First-principles data

RPBE predicts that MnIrBi4 (1 0 2) [P21212, orthorhombic] (slab: large) has an adsorption energy of H by RPBE of -0.10 eV, an adsorption energy of S by RPBE of -0.32 eV and an adsorption energy of H less that of S by RPBE of 0.22 eV.